the [Ce(NCS)(H$_{2}$O)$_{7}$]2+ cation in aqueous media (dodecahedral, doublet, ligand bound by 1 N; ligand, in any protonation state: thiocyanate) was studied in ωB97M-V/SMD//B3LYP-D4 with no outer waters, where its IAO net charge q(Ce) equals 1.51 e, its IAO charge on the NCS ligand equals -0.71 e, its IAO group charge averaged over the water ligands equals 0.17 e, its max q$_{IAO}$(H) equals 0.432 e and its electron spin population at the cerium centre equals 1.01.